DFT results

| Crystal | Space group | System | Functional | Remark | Result |
|---|---|---|---|---|---|
| In4AlP4As | I-4m2 | - | r²SCAN | - | transverse speed of sound in a polycrystal 2.808 km/s; elastic Debye temperature 318.1 K |
| MnRh2Pd6 | C2/m | - | mBEEF | not the ground state; doubtful: it includes the strain energy of another functional's geometry | formation energy -0.10 eV per atom |
| (010)-oriented Cu2O3 surface | Fdd2 | 11.9 Å thick film | LDA+U | - | ionization energy 7.25 eV |
| Cd3SnTe4 | I-42m | neutral Vac_Sn, 32-atom supercell | vdW-DF2 | - | calculated gap between filled and empty levels 0.000 eV |
| NdRh2P2 | P4/nmm | - | r²SCAN | - | formation energy -1.22 eV per atom |
| Y2VO5 | C2/c | P substituting for V, 1 in 4 | PBEsol | - | net spin moment of the cell 4 μB; largest spin moment on one atom 0.948 μB |
| (101)-oriented In4Sn surface | P4/nbm | 9.2 Å thick film | r²SCAN | - | density of states within about 0.2 eV of the Fermi level 0.387 states/eV per atom |
| (111)-oriented Co8N surface | Fm-3m | 4.1 Å thick film | r²SCAN | doubtful: it includes the strain energy of another functional's geometry | surface energy 2.29 J/m² |
| (100)-oriented MnAu3 surface | I4/mmm | 8.0 Å thick film | LDA | - | spin polarisation near the Fermi level -32.58 %; largest spin moment on one atom 4.273 μB |
| Zr6ZnBiSb | P-6 | - | PBEsol | - | formation energy -0.48 eV per atom |
| 4H-Ge | - | S_Ge (site 1 of 2), 1/32 substitution | PET-MAD-S 1.6 (machine-learned potential) | - | substitution energy 1.31 eV |
| Zr7P4 | P-1 | - | r²SCAN | - | density of states within about 0.4 eV of the Fermi level 0.614 states/eV per atom |
| SrVZnF6 | P312 | neutral vanadium self-interstitial, 27-atom supercell | r²SCAN | - | calculated widest gap near the Fermi level 1.238 eV; calculated gap between filled and empty levels 1.238 eV |
| (100)-oriented PbTe3 surface | P4/nmm | 13.4 Å thick film | rev-vdW-DF2 | - | density of states within about 0.2 eV of the Fermi level 0.163 states/eV per atom |
| Ag2TeS3 | Cc | - | PBEsol+D3 | doubtful: it includes the strain energy of another functional's geometry | formation energy -0.07 eV per atom |
| Ba2YPd3Sb4 | C222 | - | r²SCAN | - | density of states within about 0.4 eV of the Fermi level 0.362 states/eV per atom |